Calculations on the aqueous cleavage of the Ge-Cl bond of Ge(OH)3-Cl by water (3 further explicit waters, in pure water, associative path) with r2SCAN-D4/SMD//B3LYP-D4 (remark: this method missed its lab check) yield a Gibbs free energy barrier at 25 °C (largest rise from the reactants or any preceding minimum) of 19.6 kJ/mol and a base-10 logarithm of the per-bond Eyring rate (s⁻¹) in neat water at 25 °C of 9.4.

With LC-ωPBE-D3(BJ)/SMD//B3LYP-D4, we obtain for the Si–H bond-breaking reaction of SiF3-H with HF in water (3 extra explicit H2O, [etchant] = 1 M, associative pathway) (remark: this method missed its lab check) a Gibbs free energy barrier at 25 °C (largest rise from the reactants or any preceding minimum) of 47.8 kJ/mol and a common logarithm of the transition-state theory (TST) rate per bond per second in 1 molar etchant at 25 °C of 4.4.

Calculations on the aqueous reaction of H3PO4 with Si(NH2)3–NHSiH3 (a molecular model of silicon nitride) to cleave the Si–N linkage (3 extra explicit H2O, [etchant] = 1 M, associative pathway) with PBE0-D3(BJ)/SMD//B3LYP-D4 (remark: this method missed its lab check; probably overstates the barrier, as another protonated group would leave first; ωB97M-V's Si-N barriers are far below those from measured etch rates) yield a Gibbs free energy barrier at 25 °C (largest rise from the reactants or any preceding minimum) of 45.7 kJ/mol and a common logarithm of the transition-state theory (TST) rate per bond per second in 1 molar etchant at 25 °C of 4.8.

Calculations on the aqueous oxidation of the Si-Si bond of Si(OSiH3)(SiH3)2-SiH3 (a cluster model of silicon under its native oxide) by H2O2 (3 additional explicit water molecules, 1 M etchant, stepwise oxidation) with ωB97M-V/SMD//B3LYP-D4 (remark: this method missed its lab check) yield a Gibbs free energy barrier at 25 °C (largest rise from the reactants or any preceding minimum) of 109.9 kJ/mol, a common logarithm of the transition-state theory (TST) rate per bond per second in 1 molar etchant at 25 °C of -6.5 and a log_10 of the per-bond second-order Eyring rate constant (M⁻¹ s⁻¹) at 25 °C in the dilute limit of -6.5.

With PBE0-D3(BJ)/SMD//B3LYP-D4, we obtain for aqueous-phase scission of the silicon–germanium bond in Si(GeH3)(OH)2-GeH3 (a molecular model for SiGe) by HF (3 extra explicit H2O, [etchant] = 1 M, associative pathway) (remark: this method missed its lab check; ωB97M-V's barriers for Ge and SiGe are far above those from measured etch rates) a Gibbs free energy barrier at 25 °C (largest rise from the reactants or any preceding minimum) of 55.0 kJ/mol and a common logarithm of the transition-state theory (TST) rate per bond per second in 1 molar etchant at 25 °C of 3.2.

With LC-ωPBE-D3(BJ)/SMD//B3LYP-D4, we obtain for the aqueous cleavage of the Si-O bond of Si(OSiH3)2F-OSiH3 (a cluster model of SiO2) by HF2⁻ (3 further explicit waters, etchant at 1 mol/L, a second alternative to the lowest path found, associative path) (remark: this method missed its lab check) a Gibbs free energy barrier at 25 °C (largest rise from the reactants or any preceding minimum) of 57.7 kJ/mol.

Calculations on the aqueous cleavage of the Si-O bond of Si(OSi(OH)3)2(OH)-OSi(OH)3 (a cluster model of SiO2) by acid hydrolysis with H3O⁺ (3 additional explicit water molecules, 1 M etchant, direct pathway without an adduct, not the lowest path found) with r2SCAN-D4/SMD//B3LYP-D4 (remark: this method missed its lab check; probably too high, as the hydronium must stay beside the bond) yield a Gibbs free energy barrier at 25 °C (largest rise from the reactants or any preceding minimum) of 94.7 kJ/mol.

With ωB97M-V/C-PCM//B3LYP-D4, we obtain for HF2⁻-mediated Ge–O bond scission in the GeO2 model cluster GeCl(OH)2-OGeH3 in water (3 extra explicit H2O, [etchant] = 1 M, associative pathway) (remark: this method missed its lab check) a Gibbs free energy barrier at 25 °C (largest rise from the reactants or any preceding minimum) of 43.6 kJ/mol and a common logarithm of the transition-state theory (TST) rate per bond per second in 1 molar etchant at 25 °C of 5.2.

Calculations on Si–H bond rupture in aqueous medium with F⁻ as the etching species (SiGe represented by the cluster Si(GeH3)2(OH)–H) (3 additional explicit water molecules, 1 M etchant, associative pathway, not the lowest path found) with LC-ωPBE-D3(BJ)/SMD//B3LYP-D4 (remark: this method missed its lab check) yield a Gibbs free energy barrier at 25 °C (largest rise from the reactants or any preceding minimum) of 98.4 kJ/mol.

Calculations on the Si-N bond-breaking reaction in wet etching of silicon nitride by aqueous HF plus H3O⁺ (cluster model Si(OH)3-NHSiF3) (1 M pre-complexed etchant, +3 explicit H2O, associative route) with ωB97M-V/SMD//B3LYP-D4 (remark: this method missed its lab check; ωB97M-V's Si-N barriers are far below those from measured etch rates) yield a Gibbs free energy barrier at 25 °C (largest rise from the reactants or any preceding minimum) of 52.9 kJ/mol and a base-10 logarithm of the per-bond Eyring rate in s⁻¹ at 25 °C and a pre-associated etchant concentration of 1 mol L⁻¹ of 3.5.

With LC-ωPBE-D3(BJ)/SMD//B3LYP-D4, we obtain for the aqueous oxidation of the Si-H bond of Si(SiH3)3-H (a cluster model of silicon) by H2O2 with HCl (3 extra explicit H2O, preassociated etchant at 1 mol/L, concerted oxidation) (remark: this method missed its lab check) a Gibbs free energy barrier at 25 °C (largest rise from the reactants or any preceding minimum) of 159.7 kJ/mol and a base-10 logarithm of the per-bond Eyring rate in s⁻¹ at 25 °C and a pre-associated etchant concentration of 1 mol L⁻¹ of -15.2.

Calculations on the aqueous oxidation of the Si-H bond of Si(NH2)3-H (a cluster model of hydrogen-rich nitride or polysilazane) by peracetic acid (3 additional explicit water molecules, 1 M etchant, stepwise oxidation) with PBE0-D3(BJ)/SMD//B3LYP-D4 (remark: this method missed its lab check; probably overstates the barrier, as another protonated group would leave first) yield a Gibbs free energy barrier at 25 °C (largest rise from the reactants or any preceding minimum) of 36.6 kJ/mol and a common logarithm of the transition-state theory (TST) rate per bond per second in 1 molar etchant at 25 °C of 6.4.